compound & space group & functional & result \\
\hline
FrAm2F8 & C2/m & DFT (r2SCAN) & main component V$_{zz}$ of the EFG tensor at Fr 4.69 ×10²¹ V/m²; Fr quadrupolar asymmetry parameter η$_{Q}$ 0.35 \\
C$_{13}$H$_{11}$ClF$_{3}$NO$_{2}$ & No. 2 & r²SCAN+rVV10 & main component V$_{zz}$ of the EFG tensor at N -7.76 ×10²¹ V/m²; N quadrupolar asymmetry parameter η$_{Q}$ 0.08; absolute value of eQV_zz/h at the nitrogen nucleus 3.84 MHz; maximum nitrogen nuclear quadrupole resonance (NQR) frequency 2.96 MHz; main component V$_{zz}$ of the EFG tensor at Cl 36.6 ×10²¹ V/m²; Cl quadrupolar asymmetry parameter η$_{Q}$ 0.14 \\
C2H2BrN3Zn & P21/c & r²SCAN+rVV10 & main component V$_{zz}$ of the EFG tensor at Zn -1.45 ×10²¹ V/m²; Zn quadrupolar asymmetry parameter η$_{Q}$ 0.07; absolute value of eQV_zz/h at the zinc nucleus 4.28 MHz; maximum zinc nuclear quadrupole resonance (NQR) frequency 1.28 MHz; main component V$_{zz}$ of the EFG tensor at Br 23.9 ×10²¹ V/m²; Br quadrupolar asymmetry parameter η$_{Q}$ 0.07 \\
BiFeMg$_{2}$O$_{6}$ & No. 146 & r²SCAN+U & main component V$_{zz}$ of the EFG tensor at Bi 7.59 ×10²¹ V/m²; Bi quadrupolar asymmetry parameter η$_{Q}$ 0.01; absolute value of eQV_zz/h at the bismuth nucleus 77.4 MHz; maximum bismuth nuclear quadrupole resonance (NQR) frequency 12.9 MHz; main component V$_{zz}$ of the EFG tensor at Fe 2.08 ×10²¹ V/m²; Fe quadrupolar asymmetry parameter η$_{Q}$ 0.04 \\
KSbH2Br8 & P-1 & r²SCAN+rVV10 & main component V$_{zz}$ of the EFG tensor at K -1.46 ×10²¹ V/m²; K quadrupolar asymmetry parameter η$_{Q}$ 0.30; absolute value of eQV_zz/h at the potassium nucleus 2.13 MHz; maximum potassium nuclear quadrupole resonance (NQR) frequency 1.08 MHz; main component V$_{zz}$ of the EFG tensor at Sb 1.95 ×10²¹ V/m²; Sb quadrupolar asymmetry parameter η$_{Q}$ 0.55 \\
Al$_{5}$Ir$_{6}$Nb & No. 71 & DFT (r2SCAN) & main component V$_{zz}$ of the EFG tensor at Nb 1.68 ×10²¹ V/m²; Nb quadrupolar asymmetry parameter η$_{Q}$ 0.68; absolute value of eQV_zz/h at the niobium nucleus 13.0 MHz; maximum niobium nuclear quadrupole resonance (NQR) frequency 2.08 MHz \\
AgGa$_{2}$In$_{4}$ & No. 9 & DFT (r2SCAN) & main component V$_{zz}$ of the EFG tensor at Ag 2.88 ×10²¹ V/m²; Ag quadrupolar asymmetry parameter η$_{Q}$ 0.29 \\
InPdPt$_{2}$Sn$_{2}$Y$_{3}$ & No. 38 & DFT (r2SCAN) & main component V$_{zz}$ of the EFG tensor at Pd 6.18 ×10²¹ V/m²; Pd quadrupolar asymmetry parameter η$_{Q}$ 0.41; absolute value of eQV_zz/h at the palladium nucleus 98.7 MHz; maximum palladium nuclear quadrupole resonance (NQR) frequency 28.7 MHz; main component V$_{zz}$ of the EFG tensor at In -6.29 ×10²¹ V/m²; In quadrupolar asymmetry parameter η$_{Q}$ 0.18 \\
K$_{2}$NpPbS$_{4}$ & No. 10 & r²SCAN+rVV10 & main component V$_{zz}$ of the EFG tensor at Pb 3.53 ×10²¹ V/m²; Pb quadrupolar asymmetry parameter η$_{Q}$ 0.10 \\
CV$_{2}$ & No. 62 & DFT (r2SCAN) & main component V$_{zz}$ of the EFG tensor at C -0.32 ×10²¹ V/m²; C quadrupolar asymmetry parameter η$_{Q}$ 0.69 \\
As$_{4}$HfNi$_{3}$PdTiZr & No. 6 & DFT (r2SCAN) & main component V$_{zz}$ of the EFG tensor at Hf -8.78 ×10²¹ V/m²; Hf quadrupolar asymmetry parameter η$_{Q}$ 0.20; absolute value of eQV_zz/h at the hafnium nucleus 716 MHz; maximum hafnium nuclear quadrupole resonance (NQR) frequency 153 MHz; main component V$_{zz}$ of the EFG tensor at Zr 5.65 ×10²¹ V/m²; Zr quadrupolar asymmetry parameter η$_{Q}$ 0.91 \\
La$_{2}$Sb & No. 139 & r²SCAN+rVV10 & main component V$_{zz}$ of the EFG tensor at Sb 1.11 ×10²¹ V/m²; Sb quadrupolar asymmetry parameter η$_{Q}$ 0.00; absolute value of eQV_zz/h at the antimony nucleus 14.6 MHz; maximum antimony nuclear quadrupole resonance (NQR) frequency 4.38 MHz \\
P$_{5}$SbY$_{7}$ & No. 63 & r²SCAN+rVV10 & main component V$_{zz}$ of the EFG tensor at Sb -11.5 ×10²¹ V/m²; Sb quadrupolar asymmetry parameter η$_{Q}$ 0.77; absolute value of eQV_zz/h at the antimony nucleus 151 MHz; maximum antimony nuclear quadrupole resonance (NQR) frequency 41.6 MHz \\
BaFe$_{2}$LaO$_{6}$ & No. 225 & r²SCAN+U & main component V$_{zz}$ of the EFG tensor at Ba 0.26 ×10²¹ V/m²; Ba quadrupolar asymmetry parameter η$_{Q}$ 0.00; absolute value of eQV_zz/h at the barium nucleus 1.50 MHz; maximum barium nuclear quadrupole resonance (NQR) frequency 0.748 MHz; main component V$_{zz}$ of the EFG tensor at La 0.13 ×10²¹ V/m²; La quadrupolar asymmetry parameter η$_{Q}$ 0.00 \\
FFeO & No. 88 & r²SCAN+U & main component V$_{zz}$ of the EFG tensor at Fe -3.53 ×10²¹ V/m²; Fe quadrupolar asymmetry parameter η$_{Q}$ 0.24; main component V$_{zz}$ of the EFG tensor at O -5.73 ×10²¹ V/m²; O quadrupolar asymmetry parameter η$_{Q}$ 0.57; absolute value of eQV_zz/h at the oxygen nucleus 3.54 MHz; maximum oxygen nuclear quadrupole resonance (NQR) frequency 1.01 MHz \\
monoclinic CsRb2AsBr6 & P21/c & r²SCAN+rVV10 & main component V$_{zz}$ of the EFG tensor at Cs 5.33 ×10²¹ V/m²; Cs quadrupolar asymmetry parameter η$_{Q}$ 0.84; absolute value of eQV_zz/h at the cesium nucleus 0.442 MHz; maximum cesium nuclear quadrupole resonance (NQR) frequency 0.088 MHz; main component V$_{zz}$ of the EFG tensor at Rb 2.93 ×10²¹ V/m²; Rb quadrupolar asymmetry parameter η$_{Q}$ 0.47 \\